Simulation summary

AlN (wurtzite), Zn content 16.7% and Ti content 16.7% of cation sites, (0001) film biaxially strained by -2%, one Al32Zn8Ti8N48 SQS, P reversal in 48 f.u., lowest path found, path unconstrained / r2SCAN (remark: not checked against measurements) / polarisation switching barrier: 87.5 meV per formula unit